{"compound": "Sc2In4O9", "space_group": "P-3c1", "system": "native Sc interstitial, in the growth environment that most promotes this defect", "method": "r2SCAN with HSE06 band edges", "remark": "further charges may be stable", "energy of formation for net charge +3 with the electron chemical potential at the VBM [eV]": -5.48, "energy of formation for net charge +2 with the electron chemical potential at the VBM [eV]": -2.24}
{"compound": "Mg2TeS", "space_group": "P3m1", "system": "Te vacancy, in the growth that favours it most", "method": "r2SCAN+rVV10 with HSE06 band edges", "remark": "further charges may be stable", "energy of formation for net charge +2 with the electron chemical potential at the VBM [eV]": -0.79, "energy of formation for net charge +1 with the electron chemical potential at the VBM [eV]": -0.06, "energy of formation for net charge 0 with the electron chemical potential at the VBM [eV]": 0.93}